Computed values

compound	symmetry	system	theory	remark	energy of substitution [eV]
LaPdAl11	C2/m	Cu_Pd, 1 out of 4	PBEsol	-	1.57
L12 VPt3	-	Ni_Pt, 1 out of 24	PBEsol	-	0.27
Sr4IrO6	R-3c	Cd substituting for Ir, 1 in 4	r²SCAN	-	0.19
UCoGa5	P4/mmm	Ir_Co, 1 out of 4	PET-OMat-S (machine-learned potential)	-	-0.77
L10 NbIr	-	Ta_Nb, 1 out of 16	r²SCAN	-	-0.17
Ti3AlC2	P63/mmc	B substituting for C, 1 in 16	mBEEF	doubtful: it includes the strain energy of another functional's geometry	1.51
ordered Ge0.125Si0.875	I-42m	Al_Si (site 2 of 3), 1 out of 28	PBEsol	-	0.92
MgSc4Zr	P4/mmm	Lu substituting for Sc (next to 8 Sc and 4 Zr), 1 in 16	r²SCAN	-	0.09
La2Zr2GeO9	C2/m	P_O (site 3 of 7), 1 out of 18	MACE-MPA-0 (machine-learned potential)	-	5.74
lithium orthoniobate	I-43m	Sr_Nb, 1 out of 4	optPBE-vdW	-	9.30
GaAl2BAs4	R3m	Sn_Ga, 1 out of 4	optB88-vdW	doubtful: it includes the strain energy of another functional's geometry	1.74
Sn2TiO4	P42/mbc	Cd substituting for Ti, 1 in 4	PBEsol	-	6.90